DFT results

DFT-r2SCAN predicts that HfTi₃PtB₇ (No. 164) has a formation energy of -1.0 eV per atom. r2SCAN+rVV10 gives LaPtGa (No. 62) a formation energy of -1.1 eV per atom. HSE06+D3 predicts that MgGa2SeS3 (Pnma) has a formation energy of -1.0 eV per atom. DFT-r2SCAN predicts that HfTi₂ (No. 191) has a formation energy of 0.0 eV per atom. vdW-DF3-opt2 gives RbPb₂I₄Br (No. 14) a formation energy of -0.9 eV per atom. r2SCAN+rVV10 gives TeSeO₄ (No. 46) a formation energy of -0.9 eV per atom. DFT-r2SCAN gives SrCa₂CdO₄ (No. 166) a formation energy of -2.7 eV per atom. DFT-HSE06 gives nickel metavanadate (NiV₂O₆) (No. 51) a formation energy of -2.2 eV per atom.